Simulation summary

[HSE] Al4NiIr2Ru (P4mm), neutral Ru-on-Ir antisite (14-fold site), 32-site supercell, all Δμ = 0 relative to the elemental phases (remark: doubtful: it includes the strain energy of another functional's geometry): defect formation energy = 0.14 eV